First-principles data

Rh(001)/rock salt-structured MgO(001) interface
functional: r2SCAN+rVV10
spacing: 2.46 Å

PbTiO$_{3}$–CaSnO$_{3}$ heterointerface, (001) orientation, at the in-plane lattice constant of LSAT
functional: a dielectric-dependent hybrid + SOC
remark: this method failed a lab check: barrier for electrons
electron barrier from the first layer into the second: 1.01 eV

rhombohedral Zr$_{3}$O(10$\bar{1}$1) on top of CdSb-type ZnAs(001)
functional: r2SCAN+rVV10
shortest distance across: 2.53 Å
interface dipole: -1.15 eV

film of α-Al(100) on chalcopyrite MgGeAs$_{2}$(110)
functional: r2SCAN+rVV10 with HSE06 band edges
remark: this method failed a lab check: a barrier's change between two metals on one substrate
electron barrier: 0.645 eV
hole barrier: 0.868 eV